Cu₂ZnO₄ [I4₁/a] by r²SCAN → electric field gradient (EFG) V_zz at copper nuclei -8.86 ×10²¹ V/m², EFG asymmetry parameter η at the Cu site 0.33, magnitude of e²qQ/h at the Cu site 47.1 MHz, Cu NQR frequency ν_NQR (highest line) 24.0 MHz, electric field gradient (EFG) V_zz at zinc nuclei 5.25 ×10²¹ V/m², EFG asymmetry parameter η at the Zn site 0.00
Y₂Sc₅ [C2/m] by r²SCAN → electric field gradient (EFG) V_zz at yttrium nuclei -0.76 ×10²¹ V/m², EFG asymmetry parameter η at the Y site 0.78